Computed values

1. RbYS2 (space group R-3m), hole self-trapping: r²SCAN+rVV10 (remark: no self-trapped carrier was found) polaron stabilization energy 0.00 eV
2. Ca8AsP3I4 (space group R-3m), phosphorus vacancy (V_P): r²SCAN+rVV10 with HSE06 band edges (remark: further charges may be stable) emission bandwidth at room temperature for electron capture by a center of charge +2 0.36 eV